formula, symmetry, functional, V/N [Å³ per atom]
La₃As₂Se, Immm, r²SCAN+rVV10, 29.0
Ba-Pt-Ga compound BaPtGa₂, Cmcm, r²SCAN, 23.8
perovskite strontium tantalum oxynitride, I4/mcm, r²SCAN, 12.9
Ca-Ru-In compound CaRuIn₄, Cmcm, r²SCAN, 23.4